Simulation summary

hexagonal ScTiN (scandium titanium nitride) in P-6m2, lattice fixed to that of ScZrN by HISS+SOC -> calculated Eg 0.00 eV
rhombohedral ordered Mg₀.₄Zn₀.₆S₀.₄Se₀.₆ in R3m by HSE -> calculated Eg 2.76 eV
SnHgS2 in P3m1, +1.5% uniaxial strain along [11-20], other dimensions held by HSE (remark: doubtful: two programs disagree under PBEsol) -> calculated Eg 0.51 eV
ScV3Ru4 in P4/mmm by HSEsol -> calculated Eg 0.00 eV